DFT results

[DFT-HSE06] amorphous Al2O3 on amorphous SiO2, Al atom (bonded to 3 O at 1.80 Å; 1.8 Å from the defect's centre; 2.2 Å into the amorphous Al2O3 from the interface) at an O vacancy (charge +1; spin moment 1 μB; 2.6 Å into the amorphous Al2O3 from the interface) in a stack (remark: one small model of the interface): ground-state IAO charge of Al = 0.97 e
[DFT-HSE06] amorphous ZrO2/amorphous Al2O3 heterostructure, Al atom (bonded to 4 O at 1.74 to 1.83 Å; 2.9 Å from the defect's centre; 1.7 Å into the amorphous Al2O3 from the interface) at an O vacancy (charge +2; 0.9 Å into the amorphous Al2O3 from the interface) in a stack (remark: one small model of the interface; includes a wider rearrangement of the stack; atoms move off their sites): ground-state IAO charge of Al = 1.35 e